Calculated properties

| Compound | Case | Functional | Remark | Result |
|---|---|---|---|---|
| amorphous HfO₂ with 6.7×10¹⁴ OH/cm² | reaction [C2H5S]* + Hf(NMe2)4 → NMe2* + [C2H5S]Hf(NMe2)3 (Hf(NMe2)4 = tetrakis(dimethylamido)hafnium) at a full inhibitor layer of ethanethiol (bound by EtSH + OH* → C2H5S* + H2O; 3.3 per nm²), supercell area of 1.19 nm² | HSE06-D3(BJ)//r²SCAN+rVV10 | not checked against measurements; in the adsorbed product the ligand only bridges to the surface; one patch of a glass that a learned potential made | adsorbed-product state energy with respect to the isolated reactants -0.77 eV |
| In-Zn-O in the amorphous phase (In:Zn at. ratio 1:5) | O atom (bonded to 2 In and 2 Zn; 2.43 Å from the defect) at an O vacancy (charge +2; the missing O was bonded to 3 In; nearest metals In at 2.1 Å, In at 2.3 Å, In at 2.9 Å, Zn at 2.9 Å and Zn at 3.1 Å) | LAK on r²SCAN geometries | such values missed their lab check; a learned potential made the glass; includes a lasting rearrangement of the glass | NQCC C_Q for ¹⁷O 3.99 MHz |